Calculated properties

According to r2SCAN+rVV10, Cd2Se3S (P21, #4) has a cell volume per atom of 23.5 Å³/atom.
According to r2SCAN meta-GGA, the (2-1-16) surface of CuTi3S6 (R-3) has a work function Φ of 5.22 eV.
According to HSE06 hybrid DFT, Ge2Si2IBr (P2/m, #10) has a computed minimum direct energy gap of 1.37 eV and a computed E_gap with SO coupling of 1.24 eV.
According to r2SCAN meta-GGA, TiNi11Be8 (P4/mmm) has a shear modulus G of 114 GPa and an E of 287 GPa.
At the HSE06 hybrid DFT level, NaCu2VS4 (P-42m) shows a computed minimum direct energy gap of 2.18 eV.
According to HSE06 hybrid DFT, α-copper molybdate (temperature: 200) (remark: without scattering by spins) has a largest eigenvalue of the κ_l tensor at 200 K (HSE06 + BTE) of 2.25 W/m·K, a κ_L,avg (200 K, isotopically pure, BTE, HSE06) of 1.51 W/m·K, a lattice thermal conductivity along the a axis at 200 K from the Boltzmann transport equation with HSE06 of 2.24 W/m·K, a phononic thermal conductivity κ_ph parallel to the crystallographic b axis at 200 K from the BTE at the HSE06 level of 1.31 W/m·K and a lattice thermal conductivity along the c axis at 200 K (BTE, HSE06) of 1.17 W/m·K.
According to r2SCAN with the coupling to phonons, W9C4 (R32, #155) has a Sommerfeld constant γ from r2SCAN of 19.45 mJ/(mol K²).
At the r2SCAN meta-GGA level, Zr3GeO8 (I-42m) shows a calculated density of 5.97 g/cm³ and an E_coh of 6.91 eV/atom.
According to r2SCAN meta-GGA, the (100) surface of β-Sn (I41/amd) has a surface energy σ of 0.50 J/m2. In experiments on Sn (I41/amd), the mean surface energy is 0.673 J/m² (at melting point, in vacuum, zero creep).
At the r2SCAN+D4 level, Ga4TeSe3 (P3m1, #156) shows a formation enthalpy of -0.59 eV/atom.
At the r2SCAN, harmonic level, AcCdPO (P4/nmm, #129) shows a softest optical mode frequency at the Γ point (r2SCAN, negative for an unstable mode) of 47 cm⁻¹, a largest vibrational wavenumber at the Brillouin-zone centre (r2SCAN, LO shift omitted) of 421 cm⁻¹, a lowest cell-doubling phonon frequency (r2SCAN, negative if imaginary) of 28 cm⁻¹, a largest imaginary phonon frequency (r2SCAN, given as negative, 0 if none) of 0 cm⁻¹, a maximum phonon wavenumber at the r2SCAN level of 501 cm⁻¹ and an average phonon frequency (r2SCAN) of 193 cm⁻¹.
At the DFT (PBEsol) level, LiAl2C2 (P-3m1, #164) shows a magnetic moment per atom of 0.00 μ_B/atom.
According to r2SCAN+rVV10, Mg2AlVN4 (I-4, #82) has a calculated density of 3.28 g/cm³, a ΔE vs. competing phases of 42 meV atom⁻¹ and an E_coh of 5.21 eV/atom.
According to ensemble Monte Carlo (on r2SCAN's valleys corrected by HSE06), SiS2 (silicon disulfide) (P42/nmc, #137) (bands: hse06, direction: fastest, kelvin: 300, field: 100, length: 50) has an electron ⟨v⟩ over the first 50 nm travelled at F = 100 kV/cm of 1.32 10⁷ cm/s and an electron drift mobility in the field direction from Monte Carlo simulation of 280 cm2/V·s.
At the r2SCAN meta-GGA level, Te7Se2 (P2/c, #13) shows a K_0 of 11 GPa.
At the r2SCAN meta-GGA level, PtRe2O6 (P-31m, #162) shows a cell volume per atom of 10.5 Å³/atom.